Calculated properties

compound & space group & case & theory & result & expt. \\
\hline
Y2CrN & R-3m & +3% biaxial strain in the (0001) plane & hybrid DFT (HSE06) & average DOS within approximately ±0.2 eV of the Fermi level 0.282 states/eV per atom; spin polarization P close to the Fermi level 8.27 %; maximum local spin moment 4.394 Bohr magnetons; E$_{strained}$ − E$_{unstrained}$ 21.07 meV per atom; mean in-plane stress σ$_∥$ (positive = tensile) 5.289 GPa & - \\
SiGe & P-4m2 & - & HISS & theoretical band-gap energy 1.2 eV & Si0.5Ge0.5 (alloy, amorphous): optical gap = 1.43 eV (film, hydrogenated a-Si,Ge:H, about 50 at.% Ge, magnetron sputtered, Tauc plot) \\